DFT results

bare Ru(0001) versus amorphous SiO2 with 4.1 OH per nm², initial uptake of RuO4 with no inhibitor, precursor at 10 Pa by transition-state theory on rev-vdW-DF2//r2SCAN+rVV10 (no better than guessing on published processes) (remark: this method missed its lab check on sticking probabilities; first steps on ideal surfaces, not a film's selectivity; one patch of a glass that a learned potential made; the limits are for a further step that takes 1 s or no time; the slab has a lower form; this approach missed its lab check on selectivity; uptake on Ru(0001) may be too high) → lower limit of log10 of the uptake rate on Ru(0001) over that on SiO2 (150 °C) 12.2, lower limit of log10 of the uptake rate on Ru(0001) over that on SiO2 (250 °C) 10.7, lower limit of log10 of the uptake rate on Ru(0001) over that on SiO2 (350 °C) 9.6, upper limit of log10 of the uptake rate on Ru(0001) over that on SiO2 (150 °C) 24.7, upper limit of log10 of the uptake rate on Ru(0001) over that on SiO2 (250 °C) 23.1, upper limit of log10 of the uptake rate on Ru(0001) over that on SiO2 (350 °C) 21.9